Simulation summary

[harmonic transition-state theory on rev-vdW-DF2] surface reaction CH3C(C)CH3* + O* ⟶ CH3C(C)CH2* + OH* on the Mo(110) slab (remark: this method missed its lab check on barriers): log10(k_f/s⁻¹) at 200 °C, per site at unit coverages = 0.7, log10(k_f/s⁻¹) at 300 °C, per site at unit coverages = 2.8, log10(k_f/s⁻¹) at 400 °C, per site at unit coverages = 4.3, log10 of the reverse rate coefficient in s⁻¹ per surface site at 300 °C, for unit coverages of the reacting species = 7.1
[harmonic transition-state theory on rev-vdW-DF2] the reaction Al(CH3CH(CH2)CH3)(Cp)* → Al(Cp)* + CH3CH(CH2)CH3* on Al-terminated Al3Ta(110) (remark: this method missed its lab check on barriers; an earlier saddle may be higher): log10 k_f(200 °C) in s⁻¹ = 8.4, log10 k_f(300 °C) in s⁻¹ = 9.2, log10 k_f(400 °C) in s⁻¹ = 9.8, log10 of the reverse rate coefficient in s⁻¹ per surface site at 300 °C, for unit coverages of the reacting species = 10.2
[harmonic transition-state theory on rev-vdW-DF2] the reaction CH2CHCCH* + O* → CHCHCCH* + OH* on Ir(211) (remark: this method missed its lab check on barriers): log10(k_f/s⁻¹) at 200 °C, per site at unit coverages = -1.9, log10(k_f/s⁻¹) at 300 °C, per site at unit coverages = 0.8, log10(k_f/s⁻¹) at 400 °C, per site at unit coverages = 2.6, log10 of the reverse rate coefficient in s⁻¹ per surface site at 300 °C, for unit coverages of the reacting species = 1.4
[harmonic transition-state theory on RPBE//rev-vdW-DF2] elementary step *H2O2 → 2 *OH on Rh(111) in the presence of 6.0 preadsorbed CH3C species per nm², A = 1.01 nm²: log10 k_f(200 °C) in s⁻¹ = 11.1, log10 k_f(300 °C) in s⁻¹ = 11.4, log10 k_f(400 °C) in s⁻¹ = 11.7, log10 of the reverse rate coefficient in s⁻¹ per surface site at 300 °C, for unit coverages of the reacting species = -6.4
[harmonic transition-state theory on optB88-vdW//rev-vdW-DF2] reaction Ti(CH3CH(CH3)O)3* → Ti(CH3CH(CH3)O)2* + CH3CH(CH3)O* on Si-terminated C54-TiSi2(111) (remark: the same calculation in rev-vdW-DF2 missed its lab check on barriers; no saddle was found on the path): log10 k_f(200 °C) in s⁻¹ = 2.3, log10 k_f(300 °C) in s⁻¹ = 4.1, log10 k_f(400 °C) in s⁻¹ = 5.3, log10 of the reverse rate coefficient in s⁻¹ per surface site at 300 °C, for unit coverages of the reacting species = 9.1
[harmonic transition-state theory on optB88-vdW//rev-vdW-DF2] reaction Pt(MeCp)(CH3)* → Pt(CH3)* + (MeCp)* on Si-terminated PtSi(011) (axes b < a < c) (remark: the same calculation in rev-vdW-DF2 missed its lab check on barriers; the saddle has no imaginary mode on a rigid slab): log10 k_f(200 °C) in s⁻¹ = 12.3, log10 k_f(300 °C) in s⁻¹ = 12.4, log10 k_f(400 °C) in s⁻¹ = 12.5, log10 of the reverse rate coefficient in s⁻¹ per surface site at 300 °C, for unit coverages of the reacting species = 9.3
[harmonic transition-state theory on optB88-vdW//rev-vdW-DF2] dissociation of adsorbed MoOCl4 into MoOCl3* and Cl* on Si-terminated Mo3Si(110) (remark: the same calculation in rev-vdW-DF2 missed its lab check on barriers): log10 k_f(200 °C) in s⁻¹ = 12.0, log10 k_f(300 °C) in s⁻¹ = 12.1, log10 k_f(400 °C) in s⁻¹ = 12.2, log10 of the reverse rate coefficient in s⁻¹ per surface site at 300 °C, for unit coverages of the reacting species = 8.5, log₁₀ of the surface reaction probability per collision from the gas phase at 300 °C = 0.0
[harmonic transition-state theory on RPBE//rev-vdW-DF2] SiICH3* dissociation to CH3* + SiI* on Si-terminated WSi2(112) (tetragonal phase) (remark: the surface itself rearranges; a much lower path may exist): log10 k_f(200 °C) in s⁻¹ = -1.0, log10 k_f(300 °C) in s⁻¹ = 1.4, log10 k_f(400 °C) in s⁻¹ = 3.1, log10 of the reverse rate coefficient in s⁻¹ per surface site at 300 °C, for unit coverages of the reacting species = -1.5
[harmonic transition-state theory on r2SCAN+rVV10//rev-vdW-DF2] NH3* + Cl* → NH2* + HCl* on the Si-terminated (10-11) surface of hexagonal MoSi2 (remark: the same calculation in rev-vdW-DF2 missed its lab check on barriers; the barrier may be too low, as DFT didn't follow the whole path): log10(k_f/s⁻¹) at 200 °C, per site at unit coverages = -2.2, log10(k_f/s⁻¹) at 300 °C, per site at unit coverages = 0.5, log10(k_f/s⁻¹) at 400 °C, per site at unit coverages = 2.5, log10 of the reverse rate coefficient in s⁻¹ per surface site at 300 °C, for unit coverages of the reacting species = 6.2
[harmonic transition-state theory on r2SCAN+rVV10//rev-vdW-DF2] SiCl3I* dissociation to SiCl2I* + Cl* on Ni-terminated δ-Ni2Si(100) (cell axes ordered b < a < c) (remark: the same calculation in rev-vdW-DF2 missed its lab check on barriers; the saddle is mainly another motion than the bond's breaking): log10 k_f(200 °C) in s⁻¹ = 8.8, log10 k_f(300 °C) in s⁻¹ = 9.5, log10 k_f(400 °C) in s⁻¹ = 9.9, log₁₀ of the surface reaction probability per collision from the gas phase at 300 °C = 0.0
[harmonic transition-state theory on rev-vdW-DF2] the reaction SiFI2* → SiFI* + I* on Co/Si-terminated CoSi(100) (remark: this method missed its lab check on barriers): log10 k_f(200 °C) in s⁻¹ = 10.2, log10 k_f(300 °C) in s⁻¹ = 10.6, log10 k_f(400 °C) in s⁻¹ = 10.9, log10 of the reverse rate coefficient in s⁻¹ per surface site at 300 °C, for unit coverages of the reacting species = 10.9
[harmonic transition-state theory on RPBE//rev-vdW-DF2] surface reaction CHCHCH_ads → C2H2_ads + CH_ads over Ni(111) (remark: the saddle has no imaginary mode on a rigid slab; the barrier may be too low, as DFT didn't follow the whole path): log10 k_f(200 °C) in s⁻¹ = 4.7, log10 k_f(300 °C) in s⁻¹ = 6.1, log10 k_f(400 °C) in s⁻¹ = 7.2, log10 of the reverse rate coefficient in s⁻¹ per surface site at 300 °C, for unit coverages of the reacting species = 3.6